Simulation summary

formula, case, theory, remark, ΔE_B(Zn 2p3/2) relative to the substrate line [eV], "Zn 2p3/2 XPS shift due to initial-state effects, measured from the substrate's own peak [eV]"
hydroxyl-covered wurtzite-type ZnO(0001) bearing 5.6 bridge-bonded OH groups per square nanometer, "surface Zn atom (bonded to 5 O; 1.1 Å below the adsorbate-free surface's top heavy atom) beside intact adsorbed N2H4, coverage 0.92 per nm²", r²SCAN ΔSCF on r²SCAN+rVV10 geometries, the slab has an unscreened polarization field; the slab's own field lowers the top's lines by roughly 0.2 eV against the substrate's; a bond of the surface opens, 0.14, -0.23